According to AM05, orthorhombic InAgTeSe (#25) has a V/N of 30.4 Å³/atom. According to PET-MAD-S 1.6 (machine-learned potential), the (11-20) hexagonal MoZrN2 surface (#187) (thickness t = 8.8 Å) has a γ_surf of 2.36 J m-2. According to r²SCAN, a neutral S antisite on the Se site (site 2 of 2) in orthorhombic Cd5SSe4 (#44) (vs. pure elements, 30 atoms/cell) has a formation enthalpy of -0.10 eV. According to r²SCAN+D3(BJ)-ATM, a neutral P antisite on the Hg site in monoclinic HgP4 (#14) (40-atom supercell, P-rich conditions) (remark: doubtful: it includes the strain energy of another functional's geometry) has a formation enthalpy of 1.88 eV. At the PBEsol level, Ge-site As (site 4 of 4) in trigonal Si3Ge2Sn (#156) (on 1 of 12 sublattice sites) shows a computed occupied-unoccupied gap of 0.000 eV. According to MACE-MPA-0+D3(BJ) (machine-learned potential), a neutral Ge vacancy defect in antifluorite dimagnesium germanide (#225) (24-atom supercell, Mg-rich conditions) has a formation enthalpy of 1.60 eV. At the HSE06@PBE level, the (11-20) trigonal Zn2SeTe surface (#156) (thickness t = 6.1 Å) shows an ionisation energy of 6.13 eV. According to PBE, the (11-20) hexagonal tantalum(IV) carbide surface (#186) (thickness t = 8.6 Å) (remark: doubtful: the average over energy may be far from the value at the Fermi level itself, and can even change the other way) has a N(E) within ~0.2 eV of EF of 0.457 states/eV per atom.